rigid-ion Morse (force field) gives titanium orthosilicate (TiSiO4) (No. 65) ((001) plane strained biaxially by +1%) a ΔE vs. the undeformed cell of 2.490 meV/atom and an average in-plane normal stress (+ tensile, − compressive) of 4.145 GPa.

DFT (PBE) predicts that Ta3NbO10 (Pm) (+4.5% shear strain between [100] and [001]) has a ΔE vs. the undeformed cell of 5.033 meV/atom and a τ of 2.517 GPa.

DFT (PBEsol) gives AlPtMo6 (No. 200) ((110) plane strained biaxially by +0.8%) a ΔE vs. the undeformed cell of 2.589 meV/atom and an average in-plane normal stress (+ tensile, − compressive) of 3.580 GPa.

DFT (PBEsol) gives wurtzite indium arsenide ((0001) plane strained biaxially by -2%) a ΔE vs. the undeformed cell of 9.037 meV/atom and an average in-plane normal stress (+ tensile, − compressive) of -2.504 GPa.

PET-OMat-S (machine-learned potential) gives α-silicon nitride ((0001) plane strained biaxially by +0.5%) a ΔE vs. the undeformed cell of 0.716 meV/atom and an average in-plane normal stress (+ tensile, − compressive) of 2.220 GPa.

DFT (PBE) gives Ge (P43212) (-1.2% uniaxial strain along [110]) a ΔE vs. the undeformed cell of 0.934 meV/atom and a uniaxial stress σ (positive in tension) of -1.146 GPa.

GFN1-xTB (tight binding) predicts that ordered AlP0.75As0.25 (No. 8) (ε_[010] = -2.4%, uniaxial) has a ΔE vs. the undeformed cell of 3.953 meV/atom and a uniaxial stress σ (positive in tension) of -2.506 GPa.

PET-OMat-S (machine-learned potential) predicts that V2Te3 (No. 148) ((0001) plane strained biaxially by -2%) has a ΔE vs. the undeformed cell of 4.300 meV/atom and an average in-plane normal stress (+ tensile, − compressive) of -1.333 GPa.

SevenNet-l3i5 (machine-learned potential) gives Ga5BAs6 (No. 156) (+3% equibiaxial strain in (10-10), other strain components zero) a ΔE vs. the undeformed cell of 17.52 meV/atom and an average in-plane normal stress (+ tensile, − compressive) of 3.940 GPa.

DFT (LDA) predicts that a 2D sheet of carbon (C) (uniaxially strained by -3% along a shortest lattice vector) has a ΔE vs. the undeformed cell of 27.06 meV/atom and a uniaxial stress as force per unit width (positive for tension) of -11.29 N/m.

DFT (PBEsol) gives Pb2HfTiO6 (Fm-3m) (+1.5% biaxial strain in the (001) plane) a ΔE vs. the undeformed cell of 6.004 meV/atom and an average in-plane normal stress (+ tensile, − compressive) of 5.113 GPa.

SevenNet-0 (machine-learned potential) gives ordered WGe0.5Si1.5 (No. 12) (ε_[100] = +1%, uniaxial) a ΔE vs. the undeformed cell of 0.745 meV/atom and a uniaxial stress σ (positive in tension) of 1.749 GPa.

PBE+D3(BJ) predicts that TeSe (No. 154) ((0001) plane strained biaxially by +0.8%) has a ΔE vs. the undeformed cell of 0.371 meV/atom and an average in-plane normal stress (+ tensile, − compressive) of 0.304 GPa.

PET-OMat-S (machine-learned potential) gives cubic double perovskite strontium gallium tantalate (+3% equibiaxial strain in (110), other strain components zero) a ΔE vs. the undeformed cell of 24.96 meV/atom and an average in-plane normal stress (+ tensile, − compressive) of 9.731 GPa.

PET-OMat-S (machine-learned potential) gives GaAlInScN4 (No. 74) ((010) plane strained biaxially by +0.8%) a ΔE vs. the undeformed cell of 1.717 meV/atom and an average in-plane normal stress (+ tensile, − compressive) of 3.239 GPa.

GFN1-xTB (tight binding) gives ordered W0.5Mo0.5S2 (No. 187) (ε_[11-20] = -2.4%, uniaxial) a ΔE vs. the undeformed cell of 5.600 meV/atom and a uniaxial stress σ (positive in tension) of -4.426 GPa.

MACE-MPA-0 (machine-learned potential) gives ordered Ga0.5Al0.5 (No. 166) ((10-10) plane strained biaxially by -3%) a ΔE vs. the undeformed cell of 7.859 meV/atom and an average in-plane normal stress (+ tensile, − compressive) of -2.298 GPa.

PET-OMat-S (machine-learned potential) predicts that Hg3Cd5S7Se (No. 160) (ε_[0001] = +3%, uniaxial) has a ΔE vs. the undeformed cell of 4.829 meV/atom and a uniaxial stress σ (positive in tension) of 1.946 GPa.

MACE-MPA-0 (machine-learned potential) predicts that LaIr3 (R-3m) (+3% uniaxial strain along [1-100], other dimensions held) (remark: doubtful: the cells may differ in a second way, such as a distortion that only some of them made, so their differences needn't come from the stated change) has a ΔE vs. the undeformed cell of 10.28 meV/atom and a uniaxial stress σ (positive in tension) of 6.759 GPa.

RPBE gives Al3In2P3As2 (No. 160) ((0001) plane strained biaxially by +2.4%) a ΔE vs. the undeformed cell of 12.11 meV/atom and an average in-plane normal stress (+ tensile, − compressive) of 3.106 GPa.

PET-OMat-S (machine-learned potential) predicts that PbHgAuP2 (No. 8) (ε_[001] = -3.6%, uniaxial) has a ΔE vs. the undeformed cell of 3.081 meV/atom and a uniaxial stress σ (positive in tension) of -1.209 GPa.

rev-vdW-DF2 gives ScGe2SbTe5 (No. 156) (ε_[1-100] = -0.8%, uniaxial) a ΔE vs. the undeformed cell of 0.383 meV/atom and a uniaxial stress σ (positive in tension) of -0.508 GPa.

SevenNet-l3i5 (machine-learned potential) gives ordered ZnS0.5Se0.5 (No. 156) (+3% equibiaxial strain in (0001), other strain components zero) a ΔE vs. the undeformed cell of 16.85 meV/atom and an average in-plane normal stress (+ tensile, − compressive) of 3.813 GPa.

CHGNet 0.3.0 (machine-learned potential) gives InBa2SbSe5 (No. 36) ((001) plane strained biaxially by -3%) a ΔE vs. the undeformed cell of 3.693 meV/atom and an average in-plane normal stress (+ tensile, − compressive) of -0.629 GPa.

SevenNet-0 (machine-learned potential) predicts that VTi2WO8 (No. 47) (ε_[100] = -1.5%, uniaxial) (remark: doubtful: it relaxed to a cell whose proportions differ from the given one's by over 8%) has a ΔE vs. the undeformed cell of 1.584 meV/atom and a uniaxial stress σ (positive in tension) of -2.988 GPa.

DFT (PBEsol) predicts that ordered Zr0.5Ti0.5O2 (No. 119) (ε_[110] = +1.2%, uniaxial) has a ΔE vs. the undeformed cell of 0.747 meV/atom and a uniaxial stress σ (positive in tension) of 1.632 GPa.

DFT (PBE) predicts that SnGeSb4Te8 (No. 12) (-2.4% equibiaxial strain in (100), other strain components zero) (remark: doubtful) has a ΔE vs. the undeformed cell of 11.76 meV/atom.

PET-OMat-S (machine-learned potential) predicts that In5Al2N7 (C2) (+1.6% biaxial strain in the (001) plane, other dimensions held) has a ΔE vs. the undeformed cell of 7.154 meV/atom and an average in-plane normal stress (+ tensile, − compressive) of 4.791 GPa.

DFT (PBEsol) gives ordered In0.2Ga0.8Sb (No. 160) ((0001) plane strained biaxially by -2%) a ΔE vs. the undeformed cell of 8.498 meV/atom and an average in-plane normal stress (+ tensile, − compressive) of -2.303 GPa.

MACE-MPA-0 (machine-learned potential) predicts that ordered Zr0.5Ti0.5Cu (No. 99) (+1% equibiaxial strain in (001), other strain components zero) has a ΔE vs. the undeformed cell of 2.183 meV/atom and an average in-plane normal stress (+ tensile, − compressive) of 2.142 GPa.

DFT (PBE) gives YLaCl6 (P-6) (+3% biaxial strain in the (0001) plane) a ΔE vs. the undeformed cell of 3.944 meV/atom and an average in-plane normal stress (+ tensile, − compressive) of 0.744 GPa.

DFT (PBEsol) predicts that NbHf4CrN6 (No. 164) (ε_[0001] = +2.4%, uniaxial) (remark: doubtful) has a ΔE vs. the undeformed cell of 5.277 meV/atom.